Computed values

DFT (r2SCAN) gives Mn3Fe3Ge2 in P-6m2 a fractional change in magnetic moment per fractional change in volume of 0.98 and a bulk modulus of 107 GPa.
DFT (r2SCAN) gives BaYZn2Ge2 in #194 an average Bader charge of Ba of 1.19 e, an average Bader charge of Y of 1.70 e, an average Bader charge of Zn of -0.26 e and an average Bader charge of Ge of -1.18 e.
DFT (r2SCAN) predicts that Sc4HfAl3 in #123 has a shortest Sc–Al bond length of 2.93 angstrom and a shortest Sc–Hf bond length of 3.14 angstrom.
DFT (r2SCAN) gives Ca2Pd8As in Amm2 a Ca 3d projected DOS at the Fermi level (states/eV per Ca atom) of 0.13, a Pd 4d projected DOS at the Fermi level (states/eV per Pd atom) of 0.47, an As 4s projected DOS at the Fermi level (states/eV per As atom) of 0.034 and an As 4p projected DOS at the Fermi level (states/eV per As atom) of 0.40.
DFT (r2SCAN) predicts that MgPt9Al2 in P4/mmm has an interband contribution to ε_2 at 3 eV of 14 and an interband contribution to ε_2 at 5 eV of 6.6.
r²SCAN shifted to the HSE06 gap gives AgMoO2(AsO4) in #19 a RI (long-wavelength limit) of 2.08, a high-frequency dielectric constant of 4.32, a refractive index at a wavelength of 589 nm of 2.16, a long-wavelength refractive-index anisotropy of 0.193, a Δn at 589 nm of 0.227 and an Abbe number of 16.
DFT (r2SCAN) predicts that La4YAu5 in #123 has an occupation n_5d per La atom of 2.2, an E_F-referenced center of mass of the occupied La 5d partial DOS of -2.38 eV, an occupation n_4f per La atom of 0.2, an E_F-referenced center of mass of the occupied La 4f partial DOS of -2.03 eV, an occupation n_4d per Y atom of 2.1 and an E_F-referenced center of mass of the occupied Y 4d partial DOS of -2.63 eV.
DFT (r2SCAN) gives Mn2CuGa4 in I4/mmm an interband contribution to ε_2 at 3 eV of 12 and an interband contribution to ε_2 at 5 eV of 13.